Computed values

We ran HSE06 hybrid DFT on CaFeN3 (Cmcm) and found that its calculated energy band gap is 1.28 eV.